Simulation summary

r2SCAN+rVV10 predicts that an Al₂TeSe₄(100) slab (space group I4/m) (top layer 2 Se, then Al₂Te) has a theoretical gap at face of 1.39 eV.